P3 S1 Se4 Y8 [R-3m] / DFT (r2SCAN) / DOS at E_F: 0.29 per eV per atom
ullmannite (NiSbS) / DFT (r2SCAN) / DOS at E_F: 0.40 per eV per atom